First-principles data

Compound & Symmetry & Theory & Remark & Enthalpy of mixing ΔH$_{mix}$ with respect to pure P63/mmc magnesium and P63/mmc lithium [meV per atom] \\
\hline
Li$_5$Mg & P$\bar{6}$2m, No. 189 & r2SCAN & doubtful: it includes the strain energy of another functional's geometry & -14.42 \\